CsMg$_4$Sb$_3$ (space group P4/mmm) by r²SCAN+rVV10 → valence-band hole effective mass within the ab plane 1.4 m0, hole eff. mass (c direction) 0.56 m0
CsK3S2 (space group P-4m2) by r²SCAN+rVV10 → valence-band hole effective mass within the ab plane 3.7 m0, hole eff. mass (c direction) 1.8 m0
Ce$_3$GeO$_8$ (space group I$\bar{4}$2m) by DFT (r2SCAN) → valence-band hole effective mass within the ab plane 4.3 m0, hole eff. mass (c direction) 1.3 m0
FFrI$_{2}$ (space group P4/mmm, No. 123) by r²SCAN+rVV10 → valence-band hole effective mass within the ab plane 1.2 m0, hole eff. mass (c direction) 2.0 m0
Li$_6$ReO$_6$ (space group P$\bar{1}$) by DFT (r2SCAN) → hole effective mass at 21° from the normal to the ab plane 2.8 m0, effective mass of holes at an angle of 17° to [1$\bar{1}$1] 3.7 m0, hole effective mass m$_h$* at 24° from the (100) normal 6.4 m0
Sr6P3N (space group R-3) by r²SCAN+rVV10 → valence-band hole effective mass within the ab plane 5.2 m0, hole eff. mass (c direction) 12 m0
GaSe$_2$ (space group Pm) by r²SCAN+rVV10 → b-axis hole effective mass 0.26 m0, hole effective mass along [101] 1.2 m0, effective mass of holes at an angle of 11° to [10$\bar{1}$] 12 m0
CoScO3 (space group Pnma) by r²SCAN+U → m*$_h$,a 2.9 m0, hole eff. mass (c direction) 4.7 m0, b-axis hole effective mass 6.7 m0
C$_{14}$H$_4$N$_4$O$_2$S$_2$ (space group P2$_1$/c) by r²SCAN+rVV10 → m*$_h$,a 2.0 m0, effective mass of holes along c* 7.5 m0, b-axis hole effective mass 9.3 m0
Tb$_3$ReO$_7$ (space group Amm2) by DFT (r2SCAN) → b-axis hole effective mass 9.1 m0, hole eff. mass (c direction) 18 m0, m*$_h$,a 39 m0
C10H14O3 (space group P21) by r²SCAN+rVV10 → b-axis hole effective mass 7.3 m0, effective mass of holes at 3° to the a-axis 18 m0
chromium phosphorus tetrasulfide (CrPS$_4$) (space group C2/m) by r²SCAN+rVV10 → b-axis hole effective mass 0.32 m0, hole mass 6° off the c-axis 0.65 m0, hole effective mass m$_h$* at 6° from the (100) normal 7.6 m0
Cl$_{6}$F$_{2}$Ir (space group P2$_{1}$/c, No. 14) by r²SCAN+rVV10 → effective mass of holes at an angle of 22° to [101] 1.9 m0, b-axis hole effective mass 9.5 m0, effective mass of holes at an angle of 2° to [10$\bar{1}$] 28 m0
BaAg2MgV2O8 (space group P-3) by DFT (r2SCAN) → valence-band hole effective mass within the ab plane 2.1 m0
BiGa$_2$RuO$_8$ (space group Cmmm) by DFT (r2SCAN) → m*$_h$,a 1.3 m0, b-axis hole effective mass 5.2 m0, hole eff. mass (c direction) 6.7 m0
huntite-type dysprosium aluminoborate by DFT (r2SCAN) → valence-band hole effective mass within the ab plane 30 m0
α-RuP4 (space group P21/c) by DFT (r2SCAN) → hole mass 38° off the c-axis 0.41 m0, b-axis hole effective mass 0.66 m0, hole effective mass m$_h$* at 38° from the (100) normal 0.87 m0
Cs$_2$AuI$_4$ (space group P4/mmm) by r²SCAN+rVV10 → valence-band hole effective mass within the ab plane 1.0 m0, hole eff. mass (c direction) 20 m0
LaAuS$_2$ (space group Pbcm) by DFT (r2SCAN) → m*$_h$,a 0.53 m0, hole eff. mass (c direction) 1.6 m0, b-axis hole effective mass 2.6 m0
KHfO(AsO$_4$) (space group C2/c) by DFT (r2SCAN) → hole eff. mass (c direction) 0.28 m0
LaMoB4 (space group Pbam) by DFT (r2SCAN) → hole eff. mass (c direction) 0.39 m0, m*$_h$,a 0.67 m0, b-axis hole effective mass 1.4 m0
KMnBr5 (space group P-1) by r²SCAN+U+rVV10 → hole effective mass along [1$\bar{1}$0] 1.1 m0, effective mass of holes at an angle of 16° to [11$\bar{1}$] 7.2 m0, hole mass 10° off the c-axis 23 m0
Ga$_2$PoSe$_2$ (space group I4$_1$md) by r²SCAN+rVV10 → valence-band hole effective mass within the ab plane 1.4 m0, hole eff. mass (c direction) 1.1 m0
CsRbSiO$_2$S (space group C2/m) by r²SCAN+rVV10 → hole effective mass m$_h$* at 14° from the (100) normal 9.2 m0, hole mass 14° off the c-axis 12 m0, b-axis hole effective mass 25 m0